DFT results

Within r2SCAN+rVV10, polar orthorhombic (Pca21) ZrO2 ((101) film at -3% biaxial strain, uniform polarization reversal with oxygen crossing the cation planes, through Pbcm) (remark: not checked against measurements) is found to have a ferroelectric switching barrier of 92.6 meV per formula unit, a Psp (half the switching charge along c) of 63.3 μC/cm2 and a Ps (⊥ film plane) of 46.9 μC/cm2. Within DD-PBE0, a-Ga-Zn-O (Ga:Zn = 1:1) containing an Cl_i defect (site where the -1 charge state is a chloride anion, Cl coordinated to three Zn atoms at 2.27, 2.59 and 2.73 Å, EF at the conduction band edge, with respect to 1/2 Cl2) (remark: a learned potential made the glass; not checked against measurements; one site in one model; includes a lasting rearrangement of the glass) is found to have a ΔEf (charge -1) of -2.79 eV. Within r2SCAN on r2SCAN+rVV10 geometries, a surface O atom (bonded to Si, and to Sb of the adsorbate; 0.3 Å below the adsorbate-free surface's top heavy atom) beside the adsorbed product of the step O-SbCl2* + Te(SiMe3)2 → O-SbCl(Te(SiMe3))* + SiMe3Cl (earlier: SbCl3 binds at O-H and loses Cl as HCl) on α-cristobalite SiO2(101) with 4.9 single silanols per nm² (coverage 0.61 per nm²) (remark: the product may have lower forms; less sure, as electrons probably drifted into a level that the hole pulls down) is found to have a QTAIM charge of O in the presence of the core hole, including the hole's charge of -0.86 e. Within HSE06 on r2SCAN geometries, an O atom (bonded to 2 In and 2 Ga; 3.60 Å from the defect) at interstitial H (charge -1; as H on metal; nearest metals In at 1.8 Å, Ga at 2.4 Å, Ga at 2.9 Å, In at 2.9 Å and Zn at 3.0 Å) in amorphous multicomponent oxide with In, Ga and Zn cations in a mole ratio of 3:2:1 (remark: such values missed their lab check; a learned potential made the glass; usually not the lowest form at this charge) is found to have a ¹⁷O quadrupole coupling C_Q (eQV_zz/h) of -2.33 MHz. Within HSE06 on r2SCAN+rVV10 geometries, 12.5 cat% La-doped polar orthorhombic HfO2 (Pca21) with charge-compensating vacancies on 3.12% of the oxygen sites and dopants sequentially filling neighboring cation layers perpendicular to the c axis (no applied stress, Hf28La4O62 supercell, polarity inversion in 32 f.u. via the lowest-energy unconstrained route found) (remark: not checked against measurements; the polar phase is strongly distorted) is found to have a ferroelectric switching barrier of 92.3 meV per formula unit. Within r²SCAN, a Zn atom (bonded to 4 O; 3.68 Å from the defect) at interstitial H (charge -1; as H on metal; nearest metals Zn at 1.6 Å, Zn at 1.7 Å, Zn at 2.5 Å, Zn at 3.0 Å and Ga at 3.0 Å) in a-Ga-Zn-O (cation ratio Ga:Zn = 1:5) (remark: such values missed their lab check; a learned potential made the glass; usually not the lowest form at this charge; includes a lasting rearrangement of the glass) is found to have a ⁶⁷Zn quadrupole coupling constant (C_Q) of -34.2 MHz and an electric field gradient asymmetry parameter of 0.40. Within harmonic transition-state theory on optB88-vdW//rev-vdW-DF2, the reaction Ru(EtCp)2* → Ru(EtCp)* + (EtCp)* on Al-terminated RuAl(100) precovered with 1.9 CH3CH(CH2)CH3 per nm² (in-plane cell area 1.61 nm²) (remark: the same calculation in rev-vdW-DF2 missed its lab check on clean surfaces' barriers; the path may rise further; only an estimate, as no saddle converged; may be too fast, as any rise to the separated fragments isn't counted) is found to have a base-10 logarithm of the forward reaction rate constant in s⁻¹ at 200 °C of -13.6, a base-10 logarithm of the forward reaction rate constant in s⁻¹ at 300 °C of -9.1, a base-10 logarithm of the forward reaction rate constant in s⁻¹ at 400 °C of -6.0 and a log10 γ (reaction probability per gas-phase collision with the surface, no blocking by the layer, 300 °C) of -14.7. An ordered monolayer of the thiol C6HF5S (R-SH → RS* + ½ H2, R = pentafluorophenyl) on Ag(111) (clean surface) (coverage 3.47 molecules nm⁻², 2 per surface cell) was studied in BEEF-vdW on rev-vdW-DF2 geometries (remark: not checked against measurements; without the metal adatoms that real thiolates bind), where its average reaction energy per adsorbate (uncoated surface and gas as reference, negative = favourable) equals -0.69 eV. Rh(In) in indium phosphide (total spin moment of 0 μB in the +2 charge state and 1 μB in the +1 charge state) was studied in HISS (remark: from an extrapolated curve; such barriers missed their lab check, and real ones can be far lower), where its classical e⁻ capture barrier (CCD curve crossing, q_initial = +2) equals 1.88 eV. Within PBE0-D3(BJ) on r2SCAN+rVV10 geometries, the reaction Ti-O + CH3OH → Ti-OCH3 + H-O of one molecule with one Ti-O bond in glassy TiO2 (mean value for 3 representative bonds) (remark: barely checked against measurements; a learned potential made the glass; probably about 0.2 eV too low, to judge by coupled cluster on molecules; the search is unsure in glasses with a metal; at some sites the attacked bond doesn't fully break; at some sites a higher saddle may lie on the way) is found to have a relative TS energy ΔETS (w.r.t. the gas-phase reactant and guest-free glass) of 3.63 eV. Within LAK with a full core hole on r2SCAN geometries, an O atom (neighbours In at 2.05 Å (which has 5 O), In at 2.07 Å (6 O), In at 2.12 Å (5 O)) in amorphous multicomponent oxide with In, Ga and Zn cations in a mole ratio of 10:1:1 (melt-quench model no. 5, without defects, 1 eV smearing, energy calibration from the experimental ZnO peak position) (remark: not checked against measurements; a learned potential made the glass) is found to have a X-ray absorption cross-section σ at O K-edge peak 1 of 2 of 1.08 Mb and an O K-edge absorption cross section at the 2nd of 2 peaks of 0.58 Mb. Within PBEsol on r2SCAN geometries, Bi(Si) in nickel disilicide [Fm-3m, No. 225] (remark: not checked against measurements) is found to have a defect formation energy of dissolved Bi, chemical potentials fixed by bulk Bi and bulk Si of 2.95 eV. V(Ga)–N(O) in β-gallium oxide (with the Ga site 4-coordinated by O (⟨d⟩ = 1.84 Å) and the O site 3-coordinated by Ga (⟨d⟩ = 1.87 Å), net spin moment 1 μ_B at q = -1, 0 μ_B at q = -2, q = -2 metastable) was studied in DD-r2SCAN (remark: one charge is never the lowest (negative U)), where its (-1/-2) level relative to the valence band maximum equals 4.70 eV and its (-1/-2) level's depth below the conduction band minimum equals 0.84 eV. Vacancy-mediated Mn diffusion in RuTi [Pm-3m, No. 221] (replacing ruthenium, with a ruthenium-site vacancy as its partner) was studied in r²SCAN (remark: this method missed its lab check; an upper bound), where its activation energy for diffusion with a frozen-in vacancy concentration equals 4.26 eV. Within r2SCAN on r2SCAN+rVV10 geometries, a free-standing (101) film of 6 cation layers cut from tetragonal (P42/nmc) Hf0.5Zr0.5O2 (indexed on a 3.6 × 3.6 × 5.2 Å cell, Hf and Zr in alternate planes, bare, doped with 1 La for Hf and 1 F for O per 45 Å² cell, dopants in the second cation layer) (remark: not checked against measurements; includes a move of the F to the surface) is found to have a La solution energy with hexagonal La2O3 and HF as sources and monoclinic HfO2 and H2O as sinks of -1.150 eV per La and a doping-induced shift of the dopant-side vacuum level relative to the far-side vacuum level of -0.15 eV. An O atom (bonded to C, and to Al of the surface) of intact adsorbed acetylacetone (enol) on bare a-Al2O3 (at a coverage of 0.90/nm²) was studied in HSE06 ΔSCF on r2SCAN+rVV10 geometries (remark: not checked against measurements; one small patch, and a learned potential made the glass; at best metastable, as a reacted form is lower), where its O 1s binding energy shift relative to O bonded to C in gas-phase acetylacetone equals 0.19 eV. O in a subsurface interstitial site of stepped Ir(211) (most favorable subsurface site in the 2.15–4.3 Å depth range for the most weakly adsorbed atom at a coverage of 5.5 O atoms per nm² (4 per supercell), the rest left on the surface) was studied in rev-vdW-DF2, where its wavenumber ν̃ of the lowest of three localised oxygen vibrations in a static lattice equals 598 cm⁻¹, its O vibrational frequency (second highest of three modes, frozen lattice) equals 631 cm⁻¹ and its vibrational wavenumber of O in the frozen host (highest of its three modes) equals 646 cm⁻¹. Within ωB97M(2) with measured sublimation enthalpies and rev-vdW-DF2's formation energy of the solid, the reaction Co(CO)4(gas) + 6 SiH2I2(gas) ⟶ CoSi2(solid) + 4 SiHI3(gas) + 4 CO(gas) + 4 H2(gas) (remark: the same calculation in ωB97M-V missed its lab check) is found to have an enthalpy change of the reaction at 298 K of 1.17 eV. Within r²SCAN, Si(Ga)–Si(Ga) in gallium phosphide (charge 0, atom: P with 2 Si at 2.25 to 2.28 Å and 2 Ga at 2.39 Å, 2.3 Å from the defect) is found to have a ground-state q_Bader(P) of -1.22 e and a shift in the QTAIM atomic charge of P from its value in the defect-free crystal of -0.42 e. Within r2SCAN+rVV10, a slab model of the orthorhombic Pca21 Hf0.5Zr0.5O2 (101) surface (free-standing, 8 cation layers) (both faces modified, each with 2 × (2 F replacing one O) per 37 Å² cell, Hf and Zr occupying alternate planes, polar along c) (remark: not checked against measurements; includes the effect of the field from its faces' net charge; it may have no barrier to the lower form; only metastable) is found to have a half the slab's total excess 2D stress along the 5.04 Å lattice vector (tensile positive) of -2.34 N/m, an excess in-plane normal force per unit width per face perpendicular to the 5.04 Å cell edge (positive in tension) of -1.76 N/m and an absolute in-plane excess shear stress per surface parallel to the 5.04 Å cell edge of 0.15 N/m. the aqueous cleavage of the Si-Si bond of SiH(OH)-Si on an edge of a ten-atom silicon cage capped with H, as on a (100) face (a cluster model of silicon), by F⁻ with NH4⁺ (associative reaction path, 1 M etchant as a preformed complex, 3 added explicit waters) was studied in ωB97M-V/C-PCM//B3LYP-D4 (remark: this method missed its lab check; B3LYP-D4 and ωB97M-V disagree, so the saddle may be misplaced), where its Gibbs free energy barrier at 25 °C (largest rise from the reactants or any preceding minimum) equals 43.6 kJ mol⁻¹ and its log10(k_Eyring/s⁻¹) per bond at 25 °C with 1 mol/L pre-associated etchant equals 5.1. Within HSE, Ti(Si)–Si(C) in 4H-silicon carbide [P63mc, No. 186] (4H, charge +1, S = 1/2, quasi-cubic C and Si sites, approx. C_3v symmetry) is found to have a total carbon spin population of 0.29 electrons, a total silicon spin population of 0.50 electrons and a total titanium spin population of 0.21 electrons. the reaction Al(N(CH3)2)(Me-amd)* → Al(Me-amd)* + N(CH3)2* on Al/Cu-terminated η2-CuAl(001) (axes b < c < a) (Me-amd: N,N'-dimethylacetamidinate) was studied in rev-vdW-DF2 (remark: this method missed its lab check; the barrier may be too low, as DFT didn't follow the whole path), where its intrinsic activation energy of the surface step, from the adsorbed reactant equals 1.52 eV. wurtzite-structure AlN containing 8.33 at.% magnesium and 8.33 at.% zirconium relative to total cations (biaxially strained (-2%) (0001) film, single Al40Mg4Zr4N48 SQS, coherent polarization reversal through the layered hexagonal phase) was studied in LDA (remark: the same calculation in r2SCAN+rVV10 missed its lab check; real films switch at far lower fields), where its intrinsic coercive field from the maximum slope of the switching path, forward equals 36.4 MV/cm and its intrinsic coercive field for backward switching, from the steepest slope of the energy path equals 35.9 MV/cm. A surface As atom (bonded to Ga and In, and to O of the adsorbate; 1.1 Å above the adsorbate-free surface's top heavy atom) beside intact adsorbed O2 on clean In0.5Ga0.5As(110) surface (at a coverage of 0.69/nm²) was studied in r2SCAN+rVV10 (remark: the alloy is an ordered stand-in; a bond of the surface opens), where its internuclear distance of the arsenic-gallium bond equals 2.48 Å, its internuclear distance of the arsenic-indium bond equals 2.68 Å and its substrate–adsorbate bond distance d(As–O) equals 1.86 Å. Within rev-vdW-DF2, zinc-assisted abstraction MoO2F2* + Zn* → MoO2F* + ZnF* on Mo(110) precovered with 14.3 Zn per nm² (in-plane cell area 1.12 nm²) (remark: this method missed its lab check on clean surfaces' barriers; the barrier may be too low, as DFT didn't follow the whole path; only an estimate, as no saddle converged) is found to have an activation energy relative to the separately adsorbed reactants of 0.33 eV. A Ga atom (bonded to 4 O; to 5 O without the defect; 3.63 Å from the defect) at an O vacancy with one H 3.3 Å away (charge -1; as H on metal; the missing O was bonded to 2 Ga and 1 Zn; the metals nearest to the vacant site are In at 1.5 Å, Ga at 1.8 Å, Zn at 2.1 Å, In at 3.2 Å and Ga at 3.3 Å) in amorphous multicomponent oxide with In, Ga and Zn cations in a mole ratio of 1:2:1 was studied in LAK on r2SCAN geometries (remark: such values missed their lab check; a learned potential made the glass; metals trap two of the electrons, and in HSE06 such forms are almost never as stable as charge +1), where its quadrupole interaction constant C_Q of the ⁷¹Ga nucleus equals 15.9 MHz. H(i)–Cl(S) in 2H-molybdenum disulfide (2H polytype, at the measured lattice, charge -1, Cs symmetry, atom: the defect's H, with 2 Mo and 1 Cl as neighbours) was studied in r²SCAN, where its ωE (stiffest axis, all other atoms clamped) equals 1331 cm⁻¹, its single-atom vibrational frequency along the axis of intermediate stiffness with all other atoms frozen equals 1193 cm⁻¹ and its lowest principal Einstein frequency of the atom with the rest of the lattice held fixed equals 799 cm⁻¹. Within PBE0-D3(BJ) on r2SCAN+rVV10 geometries, the reaction As-Se + HCl → As-Cl + H-Se of one molecule with one As-Se bond in glassy As2Se3 (at one 2.4 Å bond picked as typical, with the attacked As bonded to 3 Se, and the leaving Se to 1 Se and 1 As at an angle of 97° to the bond) (remark: not checked against measurements; a learned potential made the glass; includes a lasting rearrangement of the glass) is found to have a pre-reactive complex energy relative to the separated reactants (free molecule and empty glass) of -0.49 eV. Within DD-RSH-CAM, interstitial Pd in γ-InSe [R3m] is found to have a r_min(Pd–Se), charge state q = +1 of 2.64 Å. Within RPBE, molybdenum diffusion along the (11-24)[1-100] symmetric tilt grain boundary in hexagonal close-packed ruthenium (remark: the same calculation in r2SCAN missed its lab check) is found to have a Mo–V pair migration energy along [1-100] (Ru sites) of 1.85 eV, a Mo–V pair migration energy along [22-4-3] (Ru sites) of 1.73 eV, a Mo interstitial(cy) migration barrier along [1-100] of 1.87 eV and a Mo interstitial(cy) migration barrier along [22-4-3] of 1.51 eV. The ligand transfer O* + SOCl2 → O-SOCl* + Cl*, which hands Cl to a top La atom (originally bonded to 6 O) on clean h-La2O3(0001) (surface area of 1.20 nm² per cell) was studied in r2SCAN+rVV10, where its change in zero-point energy from the adsorbed state to the transition state equals 0.00 eV, its ZPE correction to the transition-state energy (vs. separated reactants) equals 0.03 eV, its ZPE correction to the adsorption energy before reaction equals 0.03 eV and its zero-point contribution to the reaction energy, referenced to the separated reactants and taken to the product equals 0.07 eV.